MgScAlO₄ (R3m), (11-20) face, 6.5 Å film / GGA-PBE / electron affinity: 2.03 eV
SrCd₂PSb (P3m1), (11-20) face, 9.0 Å film / GGA-PBEsol / E_vac − E_VBM: 4.07 eV
ZnInAlS₄ (R3m), (11-20) face, 5.9 Å film / HSE06 (remark: doubtful: the cells may differ in a second way, such as a distortion that only some of them made, so their differences needn't come from the stated change) / calculated Eg: 2.33 eV
MgCdZnO₃ (P3m1) / AM05 / calculated largest energy gap near the Fermi level: 0.597 eV / calculated E_LUMO − E_HOMO: 0.597 eV
TaNbPN (P1) / GGA-PBEsol (remark: doubtful: the gap is so narrow that the bands may be crossed or inverted) / calculated Eg: 0.10 eV
ordered Mg₀.₈Zn₀.₂O (Immm), N dopant on an O site (NO) (site 1 of 3), 1 in 25 / GGA-PBEsol / length of lattice vector a: 2.984 Å / b lattice parameter: 4.235 Å / lattice parameter c: 14.97 Å / ⟨dNN⟩ (dopant site, 6-fold coordination): 2.112 Å / per-atom volume change ΔV/V0: 0.304 %
ordered Sn₀.₁₂₅Si₀.₈₇₅ (P-43m), In dopant on a Sn site (InSn), 1 in 4 / GFN1-xTB (tight binding) / calculated E_LUMO − E_HOMO: 0.000 eV
WMoTe4 (Pmma), sheet, 3 layers / rev-vdW-DF2 / E_vac − E_VBM: 4.83 eV